Calculated properties

Crystal; Symmetry; System; Functional; Formation energy [eV atom⁻¹]
CrMgCuTe3; R3m; -; r²SCAN+rVV10; -0.47
La3ScO6; Cmc21; no spin; r²SCAN+U; -3.78
Ga2Te; P-1; -; r²SCAN+rVV10; -0.23
Zn3Sc2Ge3; P63mc; no spin; DFT (r2SCAN); -0.47
Pd6VTe2; I4mm; -; DFT (r2SCAN); -0.33
Ni2Mn3Y; P6/mmm; -; DFT (r2SCAN); -0.23
Cr3Si4O12; C2; -; r²SCAN+U+rVV10; -2.73
Os2Fe2Li2O9; P-3c1; -; DFT (r2SCAN); -1.55